Calculated properties

When the initial uptake of bis(ethylbenzene)molybdenum with no inhibitor on bare molybdenum (Mo(110)) versus amorphous Al2O3 with F at 7.2 per nm² (precursor at 10 Pa) is calculated with transition-state theory on rev-vdW-DF2//r²SCAN+rVV10 (no better than guessing on published processes) (remark: this method missed its lab check on sticking probabilities; first steps on ideal surfaces, not a film's selectivity; one patch of a glass that a learned potential made; the slab has a lower form; this approach missed its lab check on selectivity; uptake on Mo(110) may be too high; uptake on fluorinated Al2O3 is rough), the log₁₀ of the Mo(110)-to-fluorinated Al2O3 uptake rate ratio at 150 °C is 19.1, the log₁₀ of the Mo(110)-to-fluorinated Al2O3 uptake rate ratio at 250 °C is 16.2 and the log₁₀ of the Mo(110)-to-fluorinated Al2O3 uptake rate ratio at 350 °C is 14.3.